Calculated properties

HSE06 at r2SCAN's lattice predicts that silver at the zinc position next to a lithium interstitial in wurtzite ZnO (charge 0, Cs symmetry) has a mean distance from Li to 2 O neighbours (for the defect's Li) of 1.823 Å.